DFT results

isolated TiO2(101) slab of 6 cation layers cleaved from bulk anatase (I41/amd), 2×1 lateral cell (39 Å²), no adsorbates, 2 substitutional Gd at Ti sites and 1 V_O, dopants in the subsurface cation layer
functional: r²SCAN on r²SCAN+rVV10 geometries
remark: the same calculation in r2SCAN+rVV10 missed its lab check
dopant segregation energy relative to the middle of the slab (negative = favorable): -0.207 eV per Gd